Simulation summary

Na4WO5 (space group C2/c), element: Na, temperature: 600, vacancies: 2; PET-MAD, by classical dynamics (remark: an upper limit); log₁₀ D*(Na) (value or upper bound, 600 K, 2% Na vacancies, uMLIP MD): -7.83 cm²/s; log₁₀ of the MD-simulated 600 K Na ionic conductivity σ (Na vacancy fraction 2%, universal MLIP, may be an upper limit): -2.82 S/cm
disodium molybdate (space group Cmcm), element: Na, temperature: 600, vacancies: 2; PET-MAD, by classical dynamics (remark: an upper limit); log₁₀ D*(Na) (value or upper bound, 600 K, 2% Na vacancies, uMLIP MD): -7.76 cm²/s; log₁₀ of the MD-simulated 600 K Na ionic conductivity σ (Na vacancy fraction 2%, universal MLIP, may be an upper limit): -3.01 S/cm
Cl1 Mo1 Na3 O4 (space group P4/nmm), element: Na, temperature: 600, vacancies: 2; PET-MAD, by classical dynamics (remark: an upper limit); log₁₀ D*(Na) (value or upper bound, 600 K, 2% Na vacancies, uMLIP MD): -7.26 cm²/s; log₁₀ of the MD-simulated 600 K Na ionic conductivity σ (Na vacancy fraction 2%, universal MLIP, may be an upper limit): -2.55 S/cm
KNaSiH6 (space group F-43m), element: Na, temperature: 600, vacancies: 2; PET-MAD, by classical dynamics (remark: an upper limit); log₁₀ D*(Na) (value or upper bound, 600 K, 2% Na vacancies, uMLIP MD): -7.06 cm²/s; log₁₀ of the MD-simulated 600 K Na ionic conductivity σ (Na vacancy fraction 2%, universal MLIP, may be an upper limit): -2.64 S/cm
Ca1 Er1 F6 Na1 (space group P3), element: Na, temperature: 600, vacancies: 2; PET-OMat, by classical dynamics (remark: an upper limit); log₁₀ D*(Na) (value or upper bound, 600 K, 2% Na vacancies, uMLIP MD): -5.47 cm²/s; log₁₀ of the MD-simulated 600 K Na ionic conductivity σ (Na vacancy fraction 2%, universal MLIP, may be an upper limit): -0.52 S/cm